First-principles data

At the LDA level, CoCuMo2 (space group P4/mmm) shows a mean density of states in a window of roughly ±0.2 eV centred on EF of 1.000 states/eV per atom and an avg. Fermi velocity vF of 3.505 10⁵ m/s.
At the LDA+SOC level, HfMoS₄ (space group P6̄m2, #187) (-1.5% isotropic strain within the (0001) plane) (remark: doubtful) shows a mean density of states in a window of roughly ±0.2 eV centred on EF of 0.125 states/eV per atom.